First-principles data

[PET-MAD-S 1.6 (machine-learned potential)] (11-20) SrLiP surface [P63/mmc, No. 194], 4.3 Å thick layer: surface energy = 0.77 J/m²
[r²SCAN] (110) CoMn4Ti5 surface [P4/mmm, No. 123], 8.3 Å thick layer (remark: doubtful): surface energy = 2.04 J/m²
[MACE-MPA-0 (machine-learned potential)] (11-20) ZnIrSr2 surface [R3m, No. 160], 19.5 Å thick layer: surface energy = 0.61 J/m²
[GGA-PBEsol] SrNiAgGe [P4/nmm], (100) surface, 5.9 Å film: surface energy = 0.80 J/m²